DFT results

When SnPd4Ca2Sb3 (P-4m2) is calculated with r2SCAN, the mean Bader basin volume (Ca) is 15.2 Å³, the mean Bader basin volume (Pd) is 22.8 Å³, the mean Bader basin volume (Sn) is 23.5 Å³ and the mean Bader basin volume (Sb) is 26.3 Å³.

We ran r2SCAN on Al4Ag4Ba (P42/nmc) and found that its mean Bader basin volume (Ba) is 25.9 Å³, its mean Bader basin volume (Ag) is 25.7 Å³ and its mean Bader basin volume (Al) is 13.7 Å³.

When BiSn3Rh4Ba2 (P-4m2) is calculated with r2SCAN, the mean Bader basin volume (Ba) is 25.3 Å³, the mean Bader basin volume (Rh) is 23.4 Å³, the mean Bader basin volume (Sn) is 22.7 Å³ and the mean Bader basin volume (Bi) is 25.4 Å³.

We ran r2SCAN+rVV10 on C12H11Br2NO2 (P-1) and found that its mean Bader basin volume (C) is 8.8 Å³, its mean Bader basin volume (H) is 6.2 Å³, its mean Bader basin volume (O) is 16.6 Å³, its mean Bader basin volume (N) is 12.8 Å³ and its mean Bader basin volume (Br) is 34.2 Å³.